First-principles data

RuB<sub>2</sub>/Ge (110) interface by r²SCAN => areal energy density of the interface 1.20 J/m²
TiSi/GaP (100) interface by r2SCAN with HSE06 band edges (remark: this method failed a lab check: a barrier's change between two contacts on one III–V crystal; this method failed a lab check: a barrier's change between two nitrides or other such compounds on Si or Ge) => φ<sub>Bn</sub> 1.07 eV, φ<sub>Bp</sub> 1.16 eV
I4/mmm HfH2(101) on Pnma ZrPtGe(100) by r2SCAN+rVV10 => work per unit area to separate the interface into two free surfaces 2.52 J/m², shortest interatomic distance across the interface 2.03 Å, junction contact potential 0.18 eV
Cu (110)/InPS<sub>4</sub> (100) interface by r2SCAN+rVV10 (remark: this method failed a lab check: work of separation) => work per unit area to separate the interface into two free surfaces 1.28 J/m²
P63/mcm Sc5Ge3(10-11) on P21/m In6S7(001) by r2SCAN+rVV10 with HSE06 band edges (remark: this method failed a lab check: a barrier's change between two metals on one substrate) => φ<sub>Bn</sub> -0.01 eV, φ<sub>Bp</sub> 0.72 eV
P21/c La2Si2O7(011) on P-1 HfZrO4(001) [baddeleyite (001)] by r2SCAN+rVV10 with HSE06 band edges => valence band offset ΔE<sub>v</sub> (positive if lower in HfZrO<sub>4</sub>) 0.69 eV, conduction band offset ΔE<sub>c</sub> (positive if lower in HfZrO<sub>4</sub>) 2.27 eV
V<sub>3</sub>Sb (110)/AlP (110) interface by r2SCAN+rVV10 (remark: this method failed a lab check: work of separation) => work per unit area to separate the interface into two free surfaces 3.65 J/m²
Im-3m V(100) on Pnnm In4Se3(010) by r2SCAN+rVV10 (remark: this method failed a lab check: work of separation) => work per unit area to separate the interface into two free surfaces 2.33 J/m²
ZrSeS/Mo<sub>0.75</sub>W<sub>0.25</sub>S<sub>2</sub> bilayer by HSE06 with r2SCAN's spin-orbit shift => calculated E<sub>g</sub>(Mo<sub>0.75</sub>W<sub>0.25</sub>S<sub>2</sub>) 2.064 eV, calculated E<sub>g</sub>(ZrSeS) 1.376 eV
Ru (0001)/Pt<sub>3</sub>Te<sub>4</sub> (0001) interface by r2SCAN+rVV10 => work per unit area to separate the interface into two free surfaces 2.16 J/m², shortest interatomic distance across the interface 2.56 Å, junction contact potential 0.43 eV
Mo2C on diamond(001) by r²SCAN => areal energy density of the interface 4.56 J/m²
Ba/N-terminated diamond (100) interface by r2SCAN with HSE06 band edges (remark: this method failed its lab check) => φ<sub>Bn</sub> 2.56 eV, φ<sub>Bp</sub> 2.74 eV
rhombohedral InSe (0001)/tetragonal ZrO<sub>2</sub> (101) interface by r2SCAN+rVV10 => work per unit area to separate the interface into two free surfaces 0.29 J/m², shortest interatomic distance across the interface 3.13 Å, interface dipole potential step ΔV 0.00 eV
β-Al<sub>1.25</sub>In<sub>0.5</sub>Ga<sub>0.25</sub>O<sub>3</sub>–β-Ga<sub>2</sub>O<sub>3</sub> heterointerface on β-Al<sub>1.25</sub>In<sub>0.5</sub>Ga<sub>0.25</sub>O<sub>3</sub>(001) by a dielectric-dependent hybrid + SOC => conduction band offset ΔE<sub>c</sub> (positive if lower in β-Al<sub>1.25</sub>In<sub>0.5</sub>Ga<sub>0.25</sub>O<sub>3</sub>) -0.435 eV, calculated E<sub>g</sub>(β-Al<sub>1.25</sub>In<sub>0.5</sub>Ga<sub>0.25</sub>O<sub>3</sub>) 5.581 eV, calculated E<sub>g</sub>(β-Ga<sub>2</sub>O<sub>3</sub>) 4.970 eV
GaN covered by a-Ga<sub>0.7</sub>Ba<sub>0.3</sub>O<sub>1.35</sub> by r2SCAN with hybrid band edges (remark: a learned potential made the glass) => valence band offset ΔE<sub>v</sub> (positive if lower in Ga<sub>0.7</sub>Ba<sub>0.3</sub>O<sub>1.35</sub>) 0.969 eV
NiMnSb (100)/PbS (100) interface by r2SCAN+rVV10 (remark: this method failed a lab check: work of separation) => work per unit area to separate the interface into two free surfaces 1.93 J/m²